Task: estimate the DFT-PBEsol result for CoS2 (space group Pa-3).
Answer: net spin moment 0.28 μB per atom
In experiments on CoS2 (Pa-3), the saturation moment per atom is 0.28 μB (ground state).

Q: What does PBEsol+DMFT give for L12 Fe₃Ga?
A: The largest persistent d-electron local moment in the paramagnet is 1.655 μB and the max. d-shell μ_inst is 2.258 μB.